ordered Mg0.5Zn0.5S0.75Se0.25(11-20) slab (P3m1), t_film = 5.9 Å by optB88-vdW → ionization potential (IP) 6.1 eV
ordered Zr0.5Ti0.5Si2(110) slab (F222), t_film = 6.4 Å by DFT-LDA → DOS within ~0.2 eV of EF 0.541 states/eV per atom
InAl3C3 (P-6m2), Pb substituting for In, 1 in 4 by rSCAN (remark: doubtful: it includes the strain energy of another functional's geometry) → substitutional energy 0.7 eV
KMo2AgC2 (P-6m2), neutral vacancy on the carbon sublattice, 24-atom cell, chemical potentials of the pure elements by GGA-PBE → formation energy 0.9 eV